Calculated properties

hydrogen interstitial in low-density a-InGaZnO4 with a density of 5.53 g cm⁻³, 168-atom sample no. 4, Fermi level at the conduction band minimum, against ½H2 | DD-PBE0 (remark: a learned potential made the glass; not checked against measurements; includes a lasting rearrangement of the glass) | formation energy at the most stable site (charge -1, as a hydroxyl beside two trapped electrons): -0.98 eV
amorphous SiO2 surface with an OH density of 4.1 nm⁻², reaction O-H* + HfCp(NMe2)3 → O-Hf(C5H5)(NMe2)2* + HNMe2 (HfCp(NMe2)3 = (cyclopentadienyl)tris(dimethylamido)hafnium) at a full inhibitor layer of butanoic acid (bound by nPrCOOH + OH* → C4H7O2* + H2O; 3.4 per nm²), 1.45 nm² cell | ωB97M-V//r²SCAN+rVV10 (remark: not checked against measurements; one patch of a glass that a learned potential made; the separated products may be too high; the slab has a lower form) | reaction energy (from the separated reactants to the separated products): -0.28 eV